W substituting for Ni at the Σ3 (111)[1-10] symmetric tilt grain boundary in CsCl-type NiAl, solute coverage 1.76 atoms/nm² / DFT-PBEsol (remark: not checked against measurements) / E_seg at the most stable site vs. the same site type in bulk NiAl (negative if bound) -0.38 eV